Simulation summary

* Y3AuCu2 [P4/mmm]: DFT (PBEsol) ab-plane ρ × λ 11.38 10⁻¹⁶ Ω m², out-of-plane (c-axis) ρλ product 15.07 10⁻¹⁶ Ω m², Hill-averaged Poisson ratio 0.312, longitudinal sound velocity v_l (polycrystalline) 4.092 km s⁻¹, aggregate shear-wave velocity V_S 2.137 km s⁻¹, Debye temperature (elastic) 258.4 K
* PdAuCu [No. 107]: r2SCAN meta-GGA ab-plane ρ × λ 10.14 10⁻¹⁶ Ω m², out-of-plane (c-axis) ρλ product 11.15 10⁻¹⁶ Ω m²
* Mg₂NiCu₃ [No. 166]: DFT (PBEsol) ab-plane ρ × λ 11.13 10⁻¹⁶ Ω m², out-of-plane (c-axis) ρλ product 14.64 10⁻¹⁶ Ω m², Hill-averaged Poisson ratio 0.298, longitudinal sound velocity v_l (polycrystalline) 5.508 km s⁻¹, aggregate shear-wave velocity V_S 2.955 km s⁻¹, Debye temperature (elastic) 411.7 K
* Ca₂CdIn [No. 123]: DFT (PBEsol) ab-plane ρ × λ 12.71 10⁻¹⁶ Ω m², out-of-plane (c-axis) ρλ product 16.80 10⁻¹⁶ Ω m²
* ZrIr₂Li [No. 123]: DFT (PBEsol) ab-plane ρ × λ 8.374 10⁻¹⁶ Ω m², out-of-plane (c-axis) ρλ product 17.73 10⁻¹⁶ Ω m², Hill-averaged Poisson ratio 0.334, longitudinal sound velocity v_l (polycrystalline) 4.571 km s⁻¹, aggregate shear-wave velocity V_S 2.282 km s⁻¹, Debye temperature (elastic) 310.0 K
* CoPdSn₂ [No. 164], on the lattice of CoCuSn2: DFT (PBEsol) ab-plane ρ × λ 7.227 10⁻¹⁶ Ω m², out-of-plane (c-axis) ρλ product 17.41 10⁻¹⁶ Ω m²
* hcp Ti, -2% uniaxial strain along [0001]: r2SCAN meta-GGA ab-plane ρ × λ 12.07 10⁻¹⁶ Ω m², out-of-plane (c-axis) ρλ product 10.61 10⁻¹⁶ Ω m², energy difference ΔE with respect to the unstrained lattice 3.235 meV per atom, applied uniaxial stress (σ > 0 for tension) -3.004 GPa
* PtCu₂ [No. 139]: DFT (PBEsol) ab-plane ρ × λ 7.294 10⁻¹⁶ Ω m², out-of-plane (c-axis) ρλ product 10.26 10⁻¹⁶ Ω m²
* LaScPt₂Ga₂ [No. 164]: DFT (PBEsol) ab-plane ρ × λ 17.23 10⁻¹⁶ Ω m², out-of-plane (c-axis) ρλ product 12.39 10⁻¹⁶ Ω m², Hill-averaged Poisson ratio 0.371, longitudinal sound velocity v_l (polycrystalline) 3.891 km s⁻¹, aggregate shear-wave velocity V_S 1.763 km s⁻¹, Debye temperature (elastic) 220.3 K
* RuB [No. 194]: DFT (PBEsol) ab-plane ρ × λ 8.026 10⁻¹⁶ Ω m², out-of-plane (c-axis) ρλ product 44.36 10⁻¹⁶ Ω m², structural energy difference relative to the P6̄m2 form 76.75 meV per atom
* CaPdAgSi2 [I-4m2]: DFT (PBEsol) ab-plane ρ × λ 13.72 10⁻¹⁶ Ω m², out-of-plane (c-axis) ρλ product 9.457 10⁻¹⁶ Ω m², Hill-averaged Poisson ratio 0.313, longitudinal sound velocity v_l (polycrystalline) 5.337 km s⁻¹, aggregate shear-wave velocity V_S 2.784 km s⁻¹, Debye temperature (elastic) 355.7 K
* LuZrPSe [No. 160]: r2SCAN meta-GGA ab-plane ρ × λ 36.76 10⁻¹⁶ Ω m², out-of-plane (c-axis) ρλ product 86.43 10⁻¹⁶ Ω m²
* Pt, +0.75% biaxial strain in the (111) plane: optB86b-vdW ab-plane ρ × λ 3.716 10⁻¹⁶ Ω m², out-of-plane (c-axis) ρλ product 3.352 10⁻¹⁶ Ω m², energy difference ΔE with respect to the unstrained lattice 1.543 meV per atom, average in-plane stress (tensile positive) 2.235 GPa
* NbS [No. 109]: DFT (PBEsol) ab-plane ρ × λ 9.325 10⁻¹⁶ Ω m², out-of-plane (c-axis) ρλ product 16.16 10⁻¹⁶ Ω m²
* SrMgAg2 [R-3m]: r2SCAN meta-GGA ab-plane ρ × λ 10.67 10⁻¹⁶ Ω m², out-of-plane (c-axis) ρλ product 23.97 10⁻¹⁶ Ω m²
* hcp Cd [P63/mmc]: DFT-LDA ab-plane ρ × λ 11.80 10⁻¹⁶ Ω m², out-of-plane (c-axis) ρλ product 12.14 10⁻¹⁶ Ω m²